DFT results

Task: estimate the r²SCAN+rVV10 result for C14H16N2O2S4 (No. 14).
Answer: m_e* (DOS) 6.9 mₑ, conduction band effective density of states N_c at room temperature 4.5e+20 cm^-3, E_CB2 − E_CB1 0.00 eV, effective hole mass 20 mₑ, density of states effective mass of holes 14 mₑ and hole effective density of states (Nv) at room temperature 1.3e+21 cm^-3

Task: estimate the r²SCAN+rVV10 result for C8H8N8O7 (No. 2).
Answer: m_e* (DOS) 11 mₑ, conduction band effective density of states N_c at room temperature 9.7e+20 cm^-3, E_CB2 − E_CB1 0.00 eV, effective hole mass 22 mₑ, density of states effective mass of holes 12 mₑ and hole effective density of states (Nv) at room temperature 9.8e+20 cm^-3

Task: estimate the r2SCAN meta-GGA result for AgRhO2 (No. 194).
Answer: m_e* (DOS) 1.7 mₑ, conduction band effective density of states N_c at room temperature 5.4e+19 cm^-3, E_CB2 − E_CB1 0.97 eV, effective hole mass 2.6 mₑ, density of states effective mass of holes 12 mₑ and hole effective density of states (Nv) at room temperature 1.1e+21 cm^-3

Q: What does r2SCAN meta-GGA give for δ-tantalum oxynitride?
A: The m_e* (DOS) is 0.57 mₑ, the conduction band effective density of states N_c at room temperature is 1.1e+19 cm^-3, the E_CB2 − E_CB1 is 0.97 eV, the effective hole mass is 0.62 mₑ, the density of states effective mass of holes is 1.0 mₑ and the hole effective density of states (Nv) at room temperature is 2.6e+19 cm^-3.

Task: estimate the r2SCAN meta-GGA result for ordered Mg0.75Zn0.25S (No. 215).
Answer: m_e* (DOS) 0.27 mₑ, conduction band effective density of states N_c at room temperature 3.5e+18 cm^-3, E_CB2 − E_CB1 0.52 eV, effective hole mass 1.4 mₑ, density of states effective mass of holes 4.5 mₑ and hole effective density of states (Nv) at room temperature 2.4e+20 cm^-3

Q: What does r²SCAN+rVV10 give for Cu(C2SO4F3)2·4H2O (No. 2)?
A: The m_e* (DOS) is 8.5 mₑ, the conduction band effective density of states N_c at room temperature is 6.3e+20 cm^-3, the spacing of the two lowest conduction bands in the spin channel of the CBM is 2.09 eV, the separation between the spin-up and spin-down conduction band minima is 2.14 eV, the effective hole mass is 37 mₑ and the density of states effective mass of holes is 9.8 mₑ.

Task: estimate the r2SCAN meta-GGA result for B4CO4 (I-4).
Answer: m_e* (DOS) 0.92 mₑ, conduction band effective density of states N_c at room temperature 2.2e+19 cm^-3, E_CB2 − E_CB1 2.12 eV, effective hole mass 2.5 mₑ, density of states effective mass of holes 3.4 mₑ and hole effective density of states (Nv) at room temperature 1.6e+20 cm^-3

Task: estimate the r2SCAN meta-GGA result for Rb2Mg2HF5 (No. 123).
Answer: m_e* (DOS) 0.99 mₑ, conduction band effective density of states N_c at room temperature 2.5e+19 cm^-3, E_CB2 − E_CB1 1.42 eV, effective hole mass 2.5 mₑ, density of states effective mass of holes 2.5 mₑ and hole effective density of states (Nv) at room temperature 1e+20 cm^-3

Task: estimate the r²SCAN+U result for CdFeF5 (No. 15).
Answer: m_e* (DOS) 34 mₑ, conduction band effective density of states N_c at room temperature 5e+21 cm^-3, spacing of the two lowest conduction bands in the spin channel of the CBM 0.00 eV, effective hole mass 1.8 mₑ, density of states effective mass of holes 4.1 mₑ and hole effective density of states (Nv) at room temperature 2.1e+20 cm^-3

Task: estimate the r²SCAN+rVV10 result for C16H12N3O4Re (P-1).
Answer: m_e* (DOS) 6.8 mₑ, conduction band effective density of states N_c at room temperature 4.4e+20 cm^-3, E_CB2 − E_CB1 0.11 eV, effective hole mass 15 mₑ, density of states effective mass of holes 8.9 mₑ and hole effective density of states (Nv) at room temperature 6.7e+20 cm^-3

Q: What does r2SCAN meta-GGA give for YCuMg30O32 (No. 123)?
A: The m_e* (DOS) is 0.37 mₑ, the conduction band effective density of states N_c at room temperature is 5.6e+18 cm^-3, the E_CB2 − E_CB1 is 1.33 eV, the density of states effective mass of holes is 25 mₑ, the hole effective density of states (Nv) at room temperature is 3.1e+21 cm^-3 and the valence-band separation E_v1 − E_v2 is 0.00 eV.

Q: What does r2SCAN meta-GGA give for SrZr(PO4)2 (No. 2)?
A: The m_e* (DOS) is 7.8 mₑ, the conduction band effective density of states N_c at room temperature is 5.5e+20 cm^-3, the E_CB2 − E_CB1 is 0.05 eV, the effective hole mass is 5.4 mₑ, the density of states effective mass of holes is 5.2 mₑ and the hole effective density of states (Nv) at room temperature is 2.9e+20 cm^-3.